Computed values

Q: What does r²SCAN + dilute-defect thermodynamics give for ReAl₆ in Cmcm (Re-rich by 0.2 at.%) (remark: this method missed its lab check on diffusion in compounds; a lower path may exist; may not be converged with the cell's size)?
A: The effective activation energy at 300 °C of diffusion by the Re vacancy, formation plus migration (along b) is 6.98 eV.